{"compound": "bare α-Al2O3(0001)", "system": "ordered monolayer of the alcohol C8H18O (R-OH → RO* + H*, R = octyl, H* on a surface anion)", "method": "optB88-vdW on rev-vdW-DF2 geometries", "remark": "not checked against measurements; a small difference, which magnifies errors; at one density or more, protons moved, so the layer isn't quite the equation's product; at one density or more, a surface atom has sunk, which raises the work function, and another form may be as low", "incremental reaction energy per added molecule (2.56 → 3.41 nm⁻², negative if exothermic) [eV]": -2.6, "incremental reaction energy per added molecule (3.41 → 5.11 nm⁻², negative if exothermic) [eV]": -2.6}
{"compound": "amorphous HfO2 with 6.7 OH per nm²", "system": "inhibitor layer of hexamethyldisilazane (bound by SiMe3(NHSiMe3) + H* → SiC3H9* + SiC3H11N), 1.19 nm² cell", "method": "optB88-vdW//r2SCAN+rVV10", "remark": "r2SCAN+rVV10 missed its lab check on layers' densities and losses; one patch of a glass that a learned potential made; this layer may not form", "reaction energy per newly adsorbed molecule as the surface density rises from 0 to 0.8 molecules/nm² [eV]": -0.84, "reaction energy per newly adsorbed molecule as the surface density rises from 0.8 to 1.7 molecules/nm² [eV]": -0.94, "reaction energy per newly adsorbed molecule as the surface density rises from 1.7 to 2.5 molecules/nm² [eV]": -0.63, "reaction energy per newly adsorbed molecule as the surface density rises from 2.5 to 3.3 molecules/nm² [eV]": -0.43}
{"compound": "methylated amorphous SiO2 with 2.8 Si-CH3/nm² and 1.4 OH/nm² (model of SiOCH)", "system": "inhibitor layer of methoxytrimethylsilane (bound by SiMe3(OMe) + H* → SiC3H9* + CH4O), 1.45 nm² cell", "method": "ωB97M-V//r2SCAN+rVV10", "remark": "r2SCAN+rVV10 missed its lab check on layers' densities and losses; another form might fill its gaps; one patch of a glass that a learned potential made; the slab may have a lower form; this layer may not form", "reaction energy per newly adsorbed molecule as the surface density rises from 0 to 0.7 molecules/nm² [eV]": -0.49, "reaction energy per newly adsorbed molecule as the surface density rises from 0.7 to 1.4 molecules/nm² [eV]": 0.68}
{"compound": "pristine TiN(100)", "system": "inhibitor layer of pyridine (bound by pyridine → C5H4N* + ½ H2), 1.78 nm² cell", "method": "rev-vdW-DF2//r2SCAN+rVV10", "remark": "r2SCAN+rVV10 missed its lab check on layers' densities and losses; its electronic state is in doubt", "reaction energy per newly adsorbed molecule as the surface density rises from 0 to 0.6 molecules/nm² [eV]": -0.61, "reaction energy per newly adsorbed molecule as the surface density rises from 0.6 to 1.1 molecules/nm² [eV]": -0.69, "reaction energy per newly adsorbed molecule as the surface density rises from 1.1 to 1.7 molecules/nm² [eV]": -0.64, "reaction energy per newly adsorbed molecule as the surface density rises from 1.7 to 2.2 molecules/nm² [eV]": -0.69, "reaction energy per newly adsorbed molecule as the surface density rises from 2.2 to 2.8 molecules/nm² [eV]": -0.64, "reaction energy per newly adsorbed molecule as the surface density rises from 2.8 to 3.4 molecules/nm² [eV]": -0.66}
{"compound": "bare W(110) surface", "system": "ordered monolayer of the carboxylic acid C13H10O2 (R-COOH → RCOO* + ½ H2, R = biphenyl-4-yl)", "method": "r2SCAN+rVV10 on rev-vdW-DF2 geometries", "remark": "not checked against measurements; a small difference, which magnifies errors; at one density or more, a carboxylate has bent over, and binds through its carbon too", "incremental reaction energy per added molecule (3.54 → 4.04 nm⁻², negative if exothermic) [eV]": -2.9}
{"compound": "clean Cu(111) surface", "system": "inhibitor layer of phenylphosphonic acid (bound by PhPO3H2 → PC6H6O3* + ½ H2), 1.48 nm² cell", "method": "optB88-vdW//r2SCAN+rVV10", "remark": "r2SCAN+rVV10 missed its lab check on layers' densities and losses", "reaction energy per newly adsorbed molecule as the surface density rises from 4 to 4.7 molecules/nm² [eV]": -1.28, "reaction energy per newly adsorbed molecule as the surface density rises from 4.7 to 5.4 molecules/nm² [eV]": 1.48}
{"compound": "bare Ru(0001) surface", "system": "ordered monolayer of the phosphonic acid C8H19O3P (R-PO(OH)2 → RPO3* + H2, R = octyl)", "method": "r2SCAN+rVV10 on rev-vdW-DF2 geometries", "remark": "not checked against measurements; a small difference, which magnifies errors", "incremental reaction energy per added molecule (3.17 → 3.97 nm⁻², negative if exothermic) [eV]": -3.5, "incremental reaction energy per added molecule (3.97 → 4.54 nm⁻², negative if exothermic) [eV]": -2.6}